DFT results

compound, symmetry, method, result
ZnCu2SiO4, C2/m, r2SCAN+D3(BJ), mean electron effective mass 0.54 electron masses
MoVP2, Pmc21, PET-MAD-S 1.6 (machine-learned potential), lowest optical phonon at the zone centre (negative if imaginary) 170.7 cm⁻¹